First-principles data

According to MACE-MPA-0 (machine-learned potential), ScAgSSe (Cm) (under biaxial strain of -3% in the (010) plane) has a frequency of the lowest Γ-point optical mode (negative values denote imaginary frequencies) of 60.68 cm⁻¹.
At the LC-ωPBE level, Al4InNPAs3 (Cm) shows a calculated direct gap Eg,dir of 6.220 eV.
According to LDA, zinc-blende CdS (F-43m) (+0.8% uniaxial strain along [111]) (remark: doubtful) has a low-frequency dielectric constant of 10. Experimentally, unstrained CdS (wurtzite, P63mc) has a static permittivity of 9.12 (one of two values listed).
At the MS-B86bl level, InGa3P3As (Amm2) (-1% uniaxial strain along [001]) shows a calculated bandgap of 1.1 eV.
According to M05, Hg₅MgSe₂Te₄ (P3m1) has a calculated direct gap Eg,dir of 1.036 eV.
According to r2SCAN, PtSi₂ (Fm3̄m) (cell parameters taken from NiSi₂) has a near-Fermi-level density of states (DOS, window half-width ≈ 0.2 eV) of 0.183 states/eV per atom, a ⟨vF⟩ of 6.435 10⁵ m/s, a Drude plasma energy ħω_p averaged over directions of 4.594 eV and a direction-averaged ρλ of 22.39 10⁻¹⁶ Ω m².
According to PBEsol, AgScZr₂ (P4mm) has a frequency of the lowest Γ-point optical mode (negative values denote imaginary frequencies) of 97.33 cm⁻¹, a 300 K lattice-scattering resistivity in the basal plane of 52.68 micro-ohm cm, a phonon resistivity ρph parallel to c at T = 300 K of 66.60 micro-ohm cm, an electron-phonon coupling parameter of 0.676 and a mean free path le of conduction electrons at 300 K of 2.770 nm.
At the PBEsol level, ScRh₂NiB (P4/mmm) (under biaxial strain of -3% in the (110) plane) shows a volume per atom of 12 Å³ per atom.